Compound; Symmetry; Method; E_vac − E_VBM (DD-RSH-CAM) [eV]; Electron affinity (EA) from the DD-RSH-CAM hybrid functional [eV]
P2 S6 Sn1 (0001); #146; DD-RSH-CAM, as a correction to r2SCAN+rVV10; 7.05; 4.37
Cs6 Sb2 Se7 (010); #2; DD-RSH-CAM, as a correction to r2SCAN+rVV10; 3.82; 0.80